Relaxed structures from a DFT study of one Ne atom in amorphous TiSi2O6

They can include metastable forms, forms that only their symmetry keeps from distorting, and reference structures, such as a clean host or a free molecule. Many lattices were held, and may come from another functional. Learned potentials proposed many of the starting structures, and made any amorphous part.

A cell of the film with one added Ne (1 Ne, 72 O, 24 Si and 12 Ti atoms), relaxed in r2SCAN+rVV10:
109
Lattice="11.8276 0.0643 -0.23 0.0642 11.7037 0.0183 -0.2289 0.0183 12.0015" pbc="T T T"
Ti 2.188 4.894 0.013
Si 2.812 9.736 0.139
O 10.58 4.503 0.225
O 2.488 11.305 0.32
O 6.62 0.134 0.386
O 6.831 8.168 0.403
Ti 5.299 3.972 0.658
O 9.166 0.42 0.928
O 4.046 6.976 1.15
O 6.317 5.308 1.382
O 2.239 1.936 1.535
O 2.558 9.029 1.607
Si 7.777 11.714 1.614
Si 1.982 0.349 1.674
O 2.184 4.548 1.799
O 0.388 0.118 1.882
Ti 10.691 1.113 1.894
Ti 10.321 4.514 2.028
O 4.472 3.212 2.059
Ti 6.919 8.657 2.126
O 7.828 10.223 2.226
Si 3.698 8.093 2.294
O 10.837 2.843 2.373
Si 2.87 3.183 2.358
O 8.594 4.737 2.52
O 5.139 8.887 2.463
Si 7.215 5.566 2.724
O 7.346 1.064 2.769
O 7.55 7.153 2.903
O 2.942 11.489 2.91
O 11.333 5.646 3.022
O 10.059 0.51 3.495
O 3.291 7.571 3.763
O 2.642 3.014 3.934
O 5.242 0.115 3.997
O 6.395 5.115 4.048
Si 6.538 1.073 4.169
Si 3.771 11.385 4.289
O 0.627 1.423 4.549
O 6.196 2.591 4.544
O 10.728 8.145 4.51
Ti 11.031 6.345 4.661
O 0.358 10.422 4.784
Ti 11.181 0.338 4.884
O 3.641 9.911 4.922
Si 2.064 1.982 5.025
Si 3.771 8.312 5.14
Si 6.262 4.037 5.242
O 3.082 0.756 5.305
O 9.577 5.512 5.31
O 7.422 0.515 5.412
Si 11.295 9.39 5.361
O 5.327 7.974 5.484
O 10.151 10.425 5.932
O 4.885 4.18 6.098
O 0.493 6.094 6.159
O 7.5 4.234 6.288
O 1.854 2.758 6.39
O 2.885 7.761 6.367
O 6.33 10.152 6.471
Si 8.987 4.792 6.643
O 10.898 1.029 6.691
Si 6.145 8.593 6.738
O 0.326 8.737 6.832
Si 6.968 11.58 6.829
O 7.566 7.839 6.938
O 9.946 3.564 7.07
Ti 1.34 7.331 7.198
O 5.731 0.77 7.472
Ti 10.055 11.364 7.609
Si 4.598 4.329 7.691
O 8.247 11.412 7.802
Si 2.249 2.754 7.942
O 9.011 5.89 7.852
O 3.029 4.181 8.115
O 5.046 5.8 8.065
O 5.305 8.386 8.125
O 3.322 1.586 8.342
Ti 10.873 2.546 8.254
Si 8.23 7.228 8.306
O 5.403 3.163 8.502
Si 4.933 1.599 8.601
O 10.933 10.121 8.576
O 0.849 2.604 8.713
Si 5.479 7.021 8.988
O 1.295 7.276 9.025
O 9.079 8.368 9.042
O 10.21 0.961 9.146
O 7.046 6.844 9.346
O 10.444 3.521 9.731
Si 10.204 9.277 9.762
O 5.272 0.986 10.062
O 4.619 7.033 10.337
O 7.859 1.26 10.534
Si 0.926 7.743 10.538
O 11.189 8.214 10.469
Ne 7.864 4.472 10.558
Ti 9.489 0.601 10.845
O 9.643 10.459 10.756
O 1.711 9.097 10.964
Si 6.371 1.282 11.21
Si 11.03 3.418 11.236
O 0.803 3.655 11.428
O 1.302 6.533 11.544
O 3.685 4.472 11.589
O 4.139 9.471 11.748
O 10.653 1.877 11.756
O 6.092 2.73 11.87
Ti 4.894 7.846 11.909

A cell of the film with one added Ne (1 Ne, 72 O, 24 Si and 12 Ti atoms), relaxed in r2SCAN+rVV10:
109
Lattice="11.8276 0.0643 -0.23 0.0642 11.7037 0.0183 -0.2289 0.0183 12.0015" pbc="T T T"
Ti 5.126 7.826 -0.056
Ti 2.183 4.895 0.021
Si 2.804 9.733 0.148
O 10.555 4.487 0.231
O 2.495 11.305 0.329
O 6.612 0.199 0.416
O 6.832 8.193 0.432
Ti 5.305 3.999 0.66
O 9.167 0.426 0.943
O 4.038 6.982 1.183
O 6.306 5.346 1.39
O 2.247 1.939 1.541
Si 7.71 0.045 1.616
O 2.547 9.034 1.621
Si 1.991 0.352 1.682
O 2.19 4.549 1.805
O 0.398 0.116 1.893
Ti 10.696 1.102 1.912
Ti 10.304 4.508 2.034
O 4.483 3.215 2.054
Ti 6.91 8.684 2.153
O 7.807 10.257 2.245
Si 3.686 8.105 2.319
O 10.811 2.834 2.391
Si 2.881 3.186 2.361
O 8.582 4.759 2.525
O 5.127 8.903 2.48
Si 7.206 5.592 2.735
O 7.375 1.1 2.797
O 7.542 7.177 2.927
O 2.954 11.496 2.918
O 11.338 5.636 3.011
O 10.083 0.477 3.511
O 3.284 7.595 3.794
O 2.647 3.022 3.937
O 5.261 0.13 3.99
O 6.384 5.132 4.053
Si 6.548 1.095 4.188
Si 3.791 11.401 4.293
O 0.646 1.403 4.548
O 10.731 8.133 4.498
O 6.193 2.608 4.568
Ti 11.052 6.334 4.653
O 0.38 10.395 4.844
Ti 11.205 0.319 4.903
O 3.662 9.935 4.939
Si 2.073 1.986 5.027
Si 3.764 8.338 5.17
O 3.111 0.778 5.308
Si 6.257 4.06 5.253
O 9.603 5.489 5.303
O 7.418 0.528 5.438
Si 11.278 9.366 5.382
O 5.311 7.979 5.533
O 10.136 10.411 5.938
O 4.876 4.207 6.102
O 0.523 6.073 6.141
O 7.498 4.266 6.295
O 1.842 2.751 6.395
O 2.857 7.817 6.396
O 6.324 10.159 6.494
Si 9 4.791 6.64
O 10.903 1.012 6.702
Si 6.147 8.601 6.775
O 0.254 8.676 6.872
Si 6.962 11.589 6.851
O 7.569 7.84 6.957
O 9.932 3.545 7.075
Ti 1.328 7.314 7.214
O 5.732 0.785 7.499
Ti 10.045 11.35 7.617
Si 4.573 4.351 7.692
O 9.051 5.901 7.838
O 8.241 11.413 7.821
Si 2.237 2.756 7.947
Ne 1.88 10.84 7.95
O 3.004 4.189 8.111
O 4.984 5.833 8.067
O 5.339 8.397 8.183
Ti 10.863 2.533 8.262
Si 8.235 7.208 8.316
O 3.321 1.602 8.357
O 5.39 3.193 8.502
Si 4.931 1.627 8.617
O 10.904 10.1 8.588
O 0.838 2.601 8.719
Si 5.488 7.007 9.014
O 1.294 7.26 9.045
O 9.043 8.355 9.089
O 10.212 0.944 9.155
O 7.054 6.757 9.334
O 10.426 3.508 9.739
Si 10.185 9.264 9.784
O 5.273 1.034 10.086
O 4.657 7.013 10.38
O 7.868 1.261 10.543
O 11.179 8.2 10.477
Si 0.918 7.739 10.551
O 9.642 10.451 10.781
Ti 9.495 0.594 10.857
O 1.694 9.099 10.977
Si 6.385 1.329 11.223
Si 11.019 3.411 11.242
O 0.789 3.664 11.434
O 3.682 4.478 11.594
O 1.301 6.538 11.566
O 10.663 1.865 11.764
O 4.127 9.46 11.753
O 6.139 2.798 11.854

A cell of the film with one added Ne (1 Ne, 72 O, 24 Si and 12 Ti atoms), relaxed in r2SCAN+rVV10:
109
Lattice="11.8276 0.0643 -0.23 0.0642 11.7037 0.0183 -0.2289 0.0183 12.0015" pbc="T T T"
Ti 5.139 7.814 -0.065
Ti 2.198 4.874 0.02
Si 2.821 9.714 0.149
O 10.57 4.486 0.228
O 2.496 11.283 0.326
O 6.61 0.191 0.424
O 6.847 8.166 0.428
Ti 5.323 3.986 0.652
O 9.168 0.415 0.94
O 4.045 6.958 1.161
O 6.32 5.334 1.385
O 2.271 1.916 1.535
O 2.56 9.011 1.617
Si 7.777 11.734 1.637
Si 1.998 0.333 1.679
O 2.212 4.525 1.805
O 0.403 0.113 1.888
Ti 10.7 1.1 1.901
O 4.507 3.195 2.044
Ti 10.318 4.502 2.031
Ti 6.924 8.659 2.147
O 7.813 10.238 2.237
Si 3.697 8.073 2.306
O 10.831 2.83 2.381
Si 2.905 3.161 2.356
O 8.592 4.736 2.523
O 5.14 8.867 2.473
Si 7.22 5.573 2.731
O 7.373 1.076 2.806
O 7.562 7.157 2.925
O 2.956 11.471 2.917
O 11.341 5.631 3.019
O 10.081 0.487 3.504
O 3.296 7.554 3.777
O 2.683 2.985 3.933
O 5.257 0.105 4.001
O 6.392 5.111 4.045
Si 6.543 1.074 4.194
Si 3.787 11.367 4.295
O 10.751 8.13 4.513
O 0.648 1.411 4.55
O 6.184 2.588 4.567
Ti 11.05 6.329 4.661
O 0.383 10.405 4.802
Ti 11.206 0.323 4.892
O 3.663 9.893 4.928
Si 2.087 1.965 5.026
Si 6.26 4.043 5.247
Si 3.785 8.294 5.151
O 3.097 0.733 5.315
O 9.596 5.494 5.309
O 7.415 0.519 5.447
Si 11.315 9.372 5.372
O 5.341 7.952 5.494
O 10.168 10.406 5.938
O 4.882 4.199 6.098
O 0.513 6.074 6.158
O 7.503 4.242 6.287
O 1.874 2.745 6.389
O 2.899 7.749 6.381
O 6.351 10.127 6.481
Si 8.999 4.779 6.64
O 10.912 1.011 6.697
Si 6.163 8.568 6.748
O 0.338 8.713 6.846
O 7.584 7.812 6.946
Si 6.973 11.558 6.855
O 9.941 3.538 7.068
Ti 1.354 7.308 7.207
O 5.729 0.719 7.523
Ti 10.068 11.345 7.614
Si 4.598 4.32 7.693
O 8.262 11.391 7.814
Si 2.251 2.743 7.945
O 9.043 5.874 7.851
O 3.03 4.17 8.121
O 5.049 5.782 8.092
O 5.329 8.358 8.138
Ti 10.87 2.531 8.259
Si 8.253 7.203 8.313
O 3.319 1.574 8.358
O 5.407 3.143 8.481
Si 4.929 1.587 8.621
O 10.946 10.103 8.584
O 0.846 2.601 8.708
Si 5.505 6.998 9.007
O 1.306 7.248 9.036
O 9.092 8.35 9.051
O 10.219 0.943 9.152
O 7.074 6.8 9.354
O 10.437 3.507 9.736
Si 10.218 9.259 9.77
Ne 6.716 10.033 10.047
O 5.26 1.021 10.103
O 4.657 7.021 10.363
O 7.864 1.228 10.534
Si 0.938 7.72 10.546
O 11.203 8.195 10.476
O 9.663 10.442 10.767
Ti 9.498 0.582 10.851
O 1.726 9.072 10.971
Si 6.387 1.313 11.226
Si 11.028 3.405 11.241
O 0.8 3.643 11.437
O 3.696 4.459 11.586
O 1.31 6.513 11.556
O 10.658 1.861 11.761
O 6.163 2.789 11.849
O 4.15 9.454 11.764

A cell of the film with one added Ne (1 Ne, 72 O, 24 Si and 12 Ti atoms), relaxed in r2SCAN+rVV10:
109
Lattice="11.8276 0.0643 -0.23 0.0642 11.7037 0.0183 -0.2289 0.0183 12.0015" pbc="T T T"
Ti 2.171 4.896 -0.008
Si 2.786 9.733 0.122
O 10.553 4.512 0.198
O 2.469 11.303 0.302
O 6.593 0.191 0.376
O 6.814 8.188 0.394
Ti 5.294 3.996 0.625
O 9.145 0.436 0.908
O 4.024 6.981 1.144
Ne 9.965 7.793 1.152
O 6.295 5.341 1.358
O 2.236 1.937 1.508
O 2.53 9.03 1.592
Si 7.753 11.747 1.597
Si 1.967 0.354 1.654
O 2.181 4.547 1.776
O 0.371 0.132 1.861
Ti 10.672 1.124 1.874
O 4.474 3.212 2.019
Ti 10.298 4.531 2.001
Ti 6.893 8.683 2.114
O 7.796 10.253 2.204
Si 2.872 3.182 2.329
Si 3.674 8.101 2.283
O 10.8 2.855 2.351
O 5.11 8.905 2.444
O 8.575 4.776 2.492
Si 7.191 5.593 2.703
O 7.336 1.092 2.76
O 7.513 7.18 2.9
O 2.924 11.493 2.892
O 11.328 5.648 2.995
O 10.047 0.514 3.475
O 3.277 7.581 3.756
O 2.648 3.009 3.905
O 5.227 0.129 3.972
O 6.371 5.125 4.019
Si 6.52 1.089 4.157
Si 3.758 11.392 4.27
O 0.617 1.429 4.519
O 6.172 2.604 4.538
O 10.717 8.147 4.48
Ti 11.026 6.346 4.634
O 0.345 10.424 4.765
Ti 11.172 0.343 4.862
O 3.635 9.92 4.906
Si 2.053 1.987 4.997
Si 3.759 8.322 5.132
Si 6.24 4.057 5.221
O 3.067 0.759 5.288
O 9.573 5.504 5.277
Si 11.279 9.392 5.337
O 7.4 0.524 5.399
O 5.311 7.98 5.487
O 10.134 10.426 5.907
O 4.86 4.207 6.07
O 0.487 6.097 6.133
O 7.48 4.261 6.264
O 1.837 2.766 6.36
O 2.869 7.78 6.36
O 6.318 10.156 6.463
Si 8.978 4.796 6.612
O 10.886 1.028 6.669
Si 6.137 8.598 6.737
O 0.304 8.736 6.811
Si 6.95 11.588 6.817
O 7.557 7.838 6.925
O 9.919 3.556 7.042
Ti 1.322 7.335 7.181
O 5.714 0.776 7.464
Ti 10.039 11.361 7.585
Si 4.567 4.348 7.662
O 9.026 5.899 7.817
O 8.233 11.421 7.784
Si 2.225 2.763 7.914
O 4.998 5.823 8.041
O 2.998 4.192 8.087
O 5.319 8.393 8.138
Ti 10.849 2.546 8.232
O 3.301 1.599 8.319
Si 8.221 7.215 8.289
O 5.377 3.182 8.467
Si 4.911 1.619 8.58
O 10.901 10.109 8.554
O 0.824 2.614 8.683
Si 5.475 7.012 8.981
O 1.274 7.276 9.009
O 9.04 8.365 9.046
O 10.201 0.956 9.125
O 7.042 6.784 9.317
O 10.414 3.523 9.708
Si 10.177 9.273 9.749
O 5.25 1.025 10.05
O 4.63 7.023 10.338
O 11.164 8.208 10.448
O 7.847 1.258 10.502
Si 0.902 7.743 10.52
O 9.631 10.461 10.745
Ti 9.476 0.604 10.824
O 1.68 9.1 10.949
Si 6.364 1.322 11.184
Si 11.006 3.426 11.212
O 0.779 3.664 11.404
O 1.283 6.536 11.529
O 3.669 4.48 11.562
O 10.635 1.884 11.735
O 4.111 9.466 11.727
O 6.12 2.791 11.816
Ti 4.878 7.849 11.906

A cell of the film with one added Ne (1 Ne, 72 O, 24 Si and 12 Ti atoms), relaxed in r2SCAN+rVV10:
109
Lattice="11.4199 -0.3749 0.1033 -0.3568 11.3142 0.1828 0.1033 0.1897 11.7594" pbc="T T T"
O 1.401 9.6 0.273
O 3 7.454 0.421
O 0.295 4.133 0.507
O 7.248 3.597 0.616
O 4.324 0.814 0.744
O 10.256 7.223 0.769
Si 2.783 8.999 0.836
O 9.465 9.692 0.783
O 6.229 10.891 0.757
O 9.107 1.131 0.966
Si 3.589 2.201 1.005
O 4.62 3.283 1.721
O 5.14 6.003 1.685
O 7.819 6.889 1.778
O 2.335 1.904 1.981
Si 0.607 4.658 2.008
Ti 9.192 10.923 2.026
O 2.186 5.158 2.053
Ti 6.737 2.977 2.188
Ti 9.661 6.663 2.416
O 2.781 9.141 2.441
Si 6.262 11.037 2.389
O 6.373 1.27 2.6
O 10.903 5.334 2.566
Ti 3.804 4.747 2.785
O 7.699 10.531 2.939
O 10.94 -0.084 2.96
Ti 6.662 6.349 2.969
O 5.109 10.136 3.011
O 8.414 2.978 3.1
O 0.541 3.422 3.076
Si 1.867 2.546 3.405
O 6.38 4.357 3.502
O 10.188 7.93 3.594
Si 3.656 9.814 3.627
O 3.099 3.471 3.91
O 8.464 5.797 3.877
O 6.373 7.724 4.106
O 4.372 5.793 4.164
O 2.905 11.099 4.206
Ti 8.049 4.123 4.371
Ti 0.088 0.252 4.527
O 1.507 1.468 4.574
O 3.987 8.741 4.805
Si 10.657 8.07 5.141
O 0.022 9.865 5.183
Si 5.439 8.214 5.346
O 0.294 7.294 5.477
Ti 3.254 0.63 5.711
O 10.267 0.458 5.783
Si 4.145 5.755 5.778
O 4.973 0.2 6.041
Ne 0.358 3.661 6.027
O 2.567 5.981 5.97
O 8.303 3.579 6.093
O 9.342 8.081 6.116
O 6.176 9.374 6.216
O 5.084 6.962 6.324
O 3.12 2.27 6.546
O 4.648 4.413 6.506
Si 1.423 6.917 6.587
O 2.101 10.834 7.056
O 2.095 8.224 7.23
Si 5.396 10.445 7.172
Si 10.082 0.404 7.396
Si 4.128 3.167 7.407
Si 8.762 3.269 7.602
O 0.734 6.021 7.729
O 9.106 1.67 7.762
O 5.381 2.239 7.845
O 6.812 -0.078 7.931
Ti 8.996 8.384 7.867
Si 2.623 9.564 7.936
O 0.08 1.167 8.018
O 9.909 4.329 8.026
O 4.245 9.636 8.012
O 9.273 10.221 8.032
O 10.046 7.034 8.532
O 7.396 7.795 8.531
Si 10.762 5.582 8.62
O 7.558 3.386 8.671
O 3.459 3.733 8.789
Ti 6.512 1.412 8.951
O 2.016 9.598 9.429
Si 0.224 1.475 9.602
O 0.543 3.028 9.959
O 5.356 0.555 10.073
Si 7.339 7.326 10.106
O 1.297 0.463 10.246
O 11.125 5.224 10.164
O 5.606 3.503 10.342
Si 4.028 3.917 10.286
O 7.604 5.716 10.271
O 10.182 0.77 10.357
O 7.677 1.744 10.528
Ti 7.356 3.939 10.521
O 10.964 9.088 10.478
Si 1.001 10.155 10.543
O 3.976 5.457 10.771
O 5.922 7.626 10.841
O 8.527 8.218 10.754
Si 11.181 3.806 10.911
O 9.607 3.284 10.98
Si 9.142 1.696 11.165
O 3.203 3.014 11.35
Si 9.856 8.61 11.575
Ti 4.624 6.775 11.791
O 4.116 9.908 11.828
Si 4.909 11.3 11.75

A cell of the film with one added Ne (1 Ne, 72 O, 24 Si and 12 Ti atoms), relaxed in r2SCAN+rVV10:
109
Lattice="11.4199 -0.3749 0.1033 -0.3568 11.3142 0.1828 0.1033 0.1897 11.7594" pbc="T T T"
O 1.379 9.575 0.274
O 3.004 7.452 0.435
O 0.292 4.136 0.518
O 7.257 3.61 0.614
O 6.212 10.875 0.737
O 4.311 0.808 0.754
O 10.246 7.215 0.764
Si 2.772 8.998 0.836
O 9.479 9.691 0.779
O 9.105 1.125 0.968
Si 3.587 2.202 1.011
O 4.623 3.283 1.721
O 5.145 6.002 1.682
O 7.814 6.894 1.782
O 2.332 1.918 1.991
Si 0.61 4.665 2.016
Ti 9.197 10.917 2.025
O 2.19 5.16 2.056
Ti 6.744 2.983 2.182
Ti 9.656 6.664 2.416
O 2.777 9.157 2.439
Si 6.259 11.032 2.367
O 6.385 1.27 2.564
O 10.905 5.342 2.57
Ti 3.811 4.749 2.783
O 7.694 10.516 2.915
O 10.937 -0.08 2.967
Ti 6.658 6.354 2.975
O 5.105 10.15 3.012
O 8.415 2.984 3.1
O 0.545 3.438 3.096
Si 1.871 2.56 3.418
O 6.377 4.356 3.504
O 10.182 7.934 3.59
Si 3.653 9.825 3.627
O 3.11 3.479 3.916
O 8.46 5.8 3.88
O 6.373 7.734 4.108
O 4.386 5.801 4.158
O 2.9 11.106 4.214
Ti 8.045 4.126 4.374
Ti 0.106 0.246 4.526
O 1.509 1.483 4.587
O 3.985 8.748 4.802
Si 10.66 8.069 5.136
Ne 7.577 0.864 5.157
O 0.039 9.856 5.171
Si 5.436 8.221 5.347
O 0.286 7.284 5.471
Ti 3.247 0.63 5.725
O 10.293 0.442 5.791
Si 4.147 5.759 5.77
O 2.567 5.983 5.949
O 4.959 0.193 6.064
O 8.302 3.585 6.096
O 9.348 8.089 6.116
O 6.169 9.377 6.224
O 5.079 6.968 6.323
O 4.648 4.418 6.502
O 3.125 2.271 6.556
Si 1.422 6.91 6.576
O 2.09 10.831 7.066
O 2.087 8.22 7.22
Si 5.386 10.436 7.189
Si 10.09 0.395 7.401
Si 4.137 3.172 7.407
Si 8.771 3.257 7.598
O 9.098 1.653 7.749
O 0.747 6.006 7.719
O 5.399 2.251 7.836
Ti 9.007 8.374 7.871
Si 2.613 9.554 7.937
O 6.8 -0.089 7.954
O 0.081 1.172 8.027
O 9.942 4.295 8.012
O 4.235 9.622 8.02
O 9.282 10.212 8.04
O 10.045 7.007 8.521
O 7.4 7.796 8.526
Si 10.775 5.56 8.611
O 7.577 3.387 8.678
O 3.469 3.733 8.79
Ti 6.509 1.414 8.957
O 2.006 9.579 9.43
Si 0.225 1.466 9.612
O 0.552 3.014 9.981
O 5.332 0.578 10.073
Si 7.335 7.329 10.101
O 11.135 5.21 10.158
O 1.292 0.445 10.251
O 5.612 3.506 10.342
Si 4.033 3.917 10.289
O 7.603 5.72 10.269
O 10.179 0.765 10.358
O 7.675 1.74 10.532
Ti 7.362 3.944 10.519
O 10.954 9.074 10.466
Si 0.991 10.137 10.542
O 3.975 5.455 10.776
O 5.916 7.629 10.833
O 8.518 8.222 10.753
Si 11.185 3.799 10.919
O 9.61 3.279 10.983
Si 9.141 1.693 11.167
O 3.208 3.011 11.351
Si 9.851 8.604 11.572
Si 4.888 11.303 11.743
Ti 4.626 6.775 11.792
O 4.088 9.915 11.808

A cell of the film with one added Ne (1 Ne, 72 O, 24 Si and 12 Ti atoms), relaxed in r2SCAN+rVV10:
109
Lattice="11.4199 -0.3749 0.1033 -0.3568 11.3142 0.1828 0.1033 0.1897 11.7594" pbc="T T T"
O 1.378 9.537 0.234
O 3.039 7.469 0.448
O 0.335 4.2 0.503
O 7.379 3.633 0.582
O 4.317 0.8 0.847
O 10.195 7.289 0.78
Si 2.792 9.02 0.806
O 9.411 9.766 0.753
O 6.205 10.9 0.801
O 8.93 1.286 1.033
Si 3.49 2.156 1.026
O 4.398 3.349 1.662
O 5.137 5.974 1.72
O 7.797 6.72 1.803
O 2.233 1.842 2.004
Si 0.591 4.711 2.024
Ti 9.145 10.985 2.004
O 2.143 5.243 2.129
Ti 7.465 2.821 2.153
Ti 9.624 6.702 2.423
O 2.801 9.222 2.4
Si 6.257 11.09 2.427
O 6.541 1.348 2.619
O 10.863 5.375 2.56
Ti 3.767 4.685 2.763
O 7.7 10.524 2.936
O 10.858 -0.025 2.959
Ti 6.635 6.22 3.021
O 0.497 3.456 3.07
O 5.088 10.28 3.118
O 8.988 3.029 3.17
Si 1.794 2.545 3.413
O 6.77 4.162 3.352
O 10.134 8.023 3.559
Si 3.622 9.859 3.638
O 3.029 3.452 3.926
O 8.521 5.889 4.032
O 6.349 7.707 4.04
O 4.671 5.54 4.176
O 2.809 11.089 4.253
Ti 8.334 4.161 4.393
Ti 11.418 -0.086 4.647
O 1.413 1.493 4.606
O 3.964 8.717 4.746
Si 10.636 8.103 5.098
O -0.022 9.91 5.176
O 0.299 7.317 5.342
Si 5.43 8.214 5.283
Ti 3.188 0.644 5.742
Si 4.211 5.715 5.732
O 10.196 0.471 5.836
O 2.623 6.037 5.753
O 4.908 0.206 6.051
O 8.354 3.547 6.103
O 9.356 8.079 6.12
O 6.131 9.39 6.164
O 5.1 6.963 6.265
Si 1.443 6.905 6.426
O 3.078 2.282 6.585
O 4.604 4.437 6.614
O 2.053 8.218 7.123
Si 5.342 10.428 7.148
O 2.042 10.841 7.086
Si 10.013 0.385 7.449
Si 4.085 3.165 7.464
O 0.745 5.962 7.533
Si 8.754 3.252 7.63
O 9.001 1.627 7.836
O 5.344 2.231 7.886
Ti 9.022 8.342 7.876
Si 2.57 9.527 7.894
O 9.958 4.252 8.04
O 4.192 9.604 7.975
O 9.242 10.189 8.068
O 6.395 11.203 8.113
O 11.41 0.804 8.186
Si 10.837 5.533 8.544
O 10.087 6.975 8.499
O 7.409 7.774 8.516
O 7.518 3.437 8.648
Ne 3.868 6.815 8.702
O 3.413 3.72 8.842
Ti 6.523 1.403 8.932
O 1.95 9.495 9.385
Si 0.229 1.46 9.658
O 0.608 2.999 9.994
O 5.383 0.632 10.127
O 11.286 5.204 10.072
Si 7.314 7.317 10.095
O 1.312 0.409 10.213
O 7.64 5.726 10.253
O 5.566 3.571 10.392
Si 3.956 3.864 10.351
O 10.227 0.793 10.53
O 7.711 1.803 10.494
Ti 7.313 3.967 10.501
O 10.905 9.1 10.462
Si 0.974 10.101 10.509
O 5.872 7.539 10.807
O 8.459 8.254 10.763
Si 11.264 3.825 10.893
O 3.821 5.362 10.937
O 9.685 3.331 10.967
Si 9.146 1.787 11.192
O 3.145 2.84 11.306
Si 5.25 0.026 11.604
Si 9.794 8.655 11.569
Ti 4.604 6.706 11.827
O 4.089 9.953 11.767

A cell of the film with one added Ne (1 Ne, 72 O, 24 Si and 12 Ti atoms), relaxed in r2SCAN+rVV10:
109
Lattice="11.4199 -0.3749 0.1033 -0.3568 11.3142 0.1828 0.1033 0.1897 11.7594" pbc="T T T"
O 1.386 9.519 0.247
O 0.299 4.211 0.498
O 3.055 7.448 0.464
O 7.352 3.626 0.577
O 4.306 0.819 0.824
O 10.209 7.282 0.782
Si 2.791 8.994 0.83
O 9.407 9.752 0.75
O 6.2 10.913 0.799
O 8.919 1.272 1.03
Si 3.491 2.18 1.019
O 4.413 3.357 1.669
O 5.156 5.982 1.729
O 7.801 6.738 1.815
O 2.235 1.862 1.996
Si 0.582 4.711 2.019
Ti 9.137 10.976 2
O 2.141 5.231 2.108
Ti 7.426 2.825 2.156
Ti 9.629 6.707 2.426
O 2.787 9.188 2.427
Si 6.252 11.084 2.427
O 6.527 1.339 2.631
O 10.864 5.378 2.573
Ti 3.768 4.698 2.759
O 7.693 10.516 2.934
O 10.85 -0.02 2.95
Ti 6.644 6.23 3.038
O 0.492 3.458 3.066
O 5.082 10.257 3.098
O 8.965 3.026 3.15
Si 1.797 2.557 3.407
O 6.755 4.166 3.362
O 10.143 8.025 3.56
Si 3.622 9.849 3.643
O 3.028 3.468 3.923
O 8.518 5.884 4.037
O 6.349 7.708 4.064
O 4.66 5.561 4.178
O 2.822 11.097 4.236
Ti 8.329 4.152 4.388
Ti 11.423 -0.077 4.635
O 1.422 1.496 4.594
O 3.968 8.728 4.772
Si 10.646 8.115 5.098
O -0.011 9.922 5.164
Si 5.43 8.215 5.308
O 0.317 7.342 5.351
Ti 3.197 0.642 5.728
Si 4.206 5.719 5.737
O 10.217 0.473 5.841
O 2.618 6.037 5.764
O 4.916 0.203 6.045
O 8.332 3.516 6.089
O 9.361 8.093 6.112
O 6.144 9.39 6.179
O 5.09 6.963 6.29
Si 1.443 6.905 6.443
O 3.064 2.277 6.581
O 4.601 4.428 6.599
O 2.053 10.82 7.052
O 2.066 8.191 7.181
Si 5.351 10.436 7.154
Si 10.035 0.381 7.453
Si 4.073 3.164 7.453
O 0.719 5.943 7.517
Si 8.744 3.236 7.617
O 9.036 1.629 7.837
O 5.325 2.223 7.874
Ti 9.018 8.348 7.869
Si 2.583 9.533 7.899
O 9.929 4.262 8.013
O 4.204 9.606 7.979
O 9.247 10.189 8.068
O 6.398 11.22 8.116
O 11.434 0.776 8.202
Si 10.812 5.531 8.527
O 10.082 6.982 8.486
O 7.405 7.777 8.509
O 7.514 3.418 8.642
O 3.413 3.733 8.834
Ti 6.486 1.407 8.95
O 1.971 9.572 9.39
Si 0.226 1.459 9.674
Ne 2.193 6.889 9.673
O 0.582 3.006 9.994
O 5.351 0.591 10.118
O 11.232 5.2 10.063
Si 7.315 7.327 10.088
O 7.578 5.721 10.25
O 1.308 0.433 10.272
Si 3.988 3.865 10.333
O 5.576 3.471 10.365
O 10.217 0.786 10.527
O 7.695 1.776 10.492
Ti 7.31 3.951 10.494
O 10.927 9.104 10.468
Si 0.987 10.122 10.53
O 8.495 8.229 10.742
O 5.896 7.61 10.825
Si 11.228 3.826 10.89
O 3.964 5.379 10.891
O 9.65 3.321 10.96
Si 9.128 1.768 11.189
O 3.136 2.899 11.314
Si 5.238 0.019 11.608
Si 9.813 8.647 11.566
Ti 4.653 6.733 11.835
O 4.092 9.939 11.811
